First-principles data

The reaction PH2(tBu) → C4H10P* + H* (by P-H scission, with the H going to the surface's O, opening one of the surface's Si-O bonds; PH2(tBu) = (tert-butyl)phosphine) on dried amorphous SiO₂ surface exposing strained Si sites (free OH density 1.4 nm⁻²) (in-plane cell area 1.45 nm²) was studied in r2SCAN+rVV10 (remark: one patch of a glass that a learned potential made; the slab has a lower form), where its length of the new H-O bond in the product equals 0.97 Å and its length of the new P-Si bond in the product equals 2.24 Å.